Computed values

crystal; symmetry; system; method; remark; cleavage energy [J/m2]
1T-HfSe₂; No. 164; 2D sheet, 2-layer stack; PBE+D3(BJ); -; 0.5
ordered In₀.₅Ga₀.₅S; No. 160; 2D sheet, 4-layer stack; SevenNet-l3i5+D3(BJ) (machine-learned potential); -; 0.3
ordered In₀.₅Ga₀.₅Se; No. 160; 2D sheet, 1L nanosheet; PET-MAD-S 1.6 (machine-learned potential); doubtful: it includes the strain energy of another functional's geometry; 0.1
B₂S₂Te; No. 164; 2D sheet, 3-layer stack; PBE+D3(BJ); -; 0.5
ordered W₀.₂₅Mo₀.₇₅O₃; No. 8; 2D sheet, 1L nanosheet; rev-vdW-DF2; -; 0.3
ZrSnS2Se2; P2/m; sheet, 1 layer; LDA; -; 0.3
BiSbS₃; No. 12; 2D sheet, 2-layer stack; r2SCAN+D3(BJ); doubtful: it includes the strain energy of another functional's geometry; 0.3
BiSbTe₃; No. 160; 2D sheet, 3-layer stack; PBE+D3(BJ); -; 0.5
CdSnS3; R3m; sheet, 2 layers; PBE+D3(BJ); -; 0.5
Cd₂ZnCl₆; No. 12; 2D sheet, 2-layer stack; PET-OMat-S+D3(BJ) (machine-learned potential); -; 0.2
α-TiCl₃; No. 148; 2D sheet, 1L nanosheet; r2SCAN+D3(BJ); doubtful: the reference from which the result counts may be unsound; 0.1
Hf₂TaS₂Se₄; No. 8; 2D sheet, 2-layer stack; PBE+D3(BJ); -; 0.5
WSSe; P-3m1; sheet, 2 layers; PET-MAD-S 1.6+D3(BJ) (machine-learned potential); -; 0.5
Sb₂OTe₂; No. 12; 2D sheet, 2-layer stack; PBE+D3; -; 0.4
GaTe; No. 160; 2D sheet, 2-layer stack; PBE+D3(BJ); -; 0.3
GaAlO₃; No. 160; 2D sheet, 1L nanosheet; PBE+D3(BJ); -; 0.7
Bi₂Te₃; No. 166; 2D sheet, 1L nanosheet; PBE+D3(BJ); -; 0.5
MoSeTe; No. 62; 2D sheet, 2-layer stack; PBE+D3(BJ); -; 0.6
InTe; No. 194; 2D sheet, 3-layer stack; PET-MAD-S 1.6+D3(BJ) (machine-learned potential); -; 0.3
HfTaSe₄; No. 10; 2D sheet, 1L nanosheet; PBE+D3(BJ); -; 0.5
ZrTe₅; No. 63; 2D sheet, 3-layer stack; PBE+D3(BJ); doubtful; 0.4
1T-PtSe₂; -; 2D sheet, 3-layer stack; PBE+D3(BJ); -; 0.7
SnBiSbTe4; C2/m; sheet, 2 layers; rev-vdW-DF2; -; 0.3
ScSbSe₂Te; No. 160; 2D sheet, 1L nanosheet; SevenNet-l3i5+D3(BJ) (machine-learned potential); -; 0.4
SbAsI₆; No. 146; 2D sheet, 1L nanosheet; PBE+D3(BJ); -; 0.2
MgZnBr4; C2/m; sheet, 3 layers; PET-OMAD-S+D3(BJ) (machine-learned potential); -; 0.3
ordered GaSe₀.₅S₀.₅; No. 186; 2D sheet, 4-layer stack; PBE+D3(BJ); -; 0.3
GeBiSbTe4; R3m; sheet, 1 layer; LDA; doubtful: it includes the strain energy of another functional's geometry; 0.3
ordered YCI₀.₅Br₀.₅; No. 8; 2D sheet, 2-layer stack; PBE+D3(BJ); -; 0.3
SnPtS4; C2/m; sheet, 4 layers; PET-MAD-S 1.6+D3(BJ) (machine-learned potential); -; 0.4
Hf3S5Se; R3; sheet, 2 layers; r2SCAN+D3(BJ); -; 0.3
CdI2-type SnSe₂; -; 2D sheet, 1L nanosheet; r2SCAN+D3(BJ); -; 0.3